| compound | symmetry | case | functional | remark | result |
|---|---|---|---|---|---|
| CoMoF7 | Imma | - | HSE06+D3 | - | formation energy per atom -2.48 eV per atom |
| tetragonal CsScO2 | I-42d, No. 122 | - | r2SCAN | - | mass per unit volume 4.21 g/cm3; decomposition energy (negative if stable) -19 meV per atom; cohesive energy 5.51 eV per atom |
| orthorhombic Sc2NiPt2Si2 | Pbam, No. 55 | - | r2SCAN | - | mass per unit volume 9.27 g/cm3; decomposition energy (negative if stable) -44 meV per atom; cohesive energy 5.96 eV per atom; DOS at E_F 0.29 per eV per atom |
| monoclinic Ta2MoN5 | C2, No. 5 | - | r2SCAN | - | calculated energy gap 1.10 eV |
| rhombohedral Cr2Ga7Ge | R-3m, No. 166 | - | r2SCAN | the magnetic order is undecided | magnetic moment per atom 0.00 Bohr magnetons per atom |
| FeHf2ZrN5 | Cmcm | - | r2SCAN | - | site magnetic moment (max.) 3.59 Bohr magnetons; saturation magnetisation μ_0M_s 0.00 T; absolute value of the spin polarization at E_F 0.00 %; energy advantage of parallel spin alignment over the best alternative arrangement -18 meV per magnetic atom |
| ScIn3Se6 | P-31m | - | r2SCAN+rVV10 | - | magnetic moment per atom 0.00 Bohr magnetons per atom |
| Zr10CdZn9Sn5 | Cm | no spin | r2SCAN | - | mean atomic volume 19.3 Å³ per atom |